DFT results

Fe3Cm(BO3)4 [R32] by HSE -> largest absolute value of the integrated magnetization in a Cm atomic sphere 6.49 μ_B, largest absolute integrated magnetization in any Fe atomic sphere 4.07 μ_B
Sr8InBi5 [I-4] by HSE -> largest absolute integrated magnetization in any In atomic sphere 0.60 μ_B
Mn2FeSnO6 [P1] by HSE -> largest absolute integrated magnetization in any Mn atomic sphere 4.08 μ_B, largest absolute integrated magnetization in any Fe atomic sphere 3.94 μ_B, largest absolute integrated magnetization in any O atomic sphere 0.10 μ_B
Rb2TiF5 [Immm] by HSE -> largest absolute integrated magnetization in any Ti atomic sphere 0.72 μ_B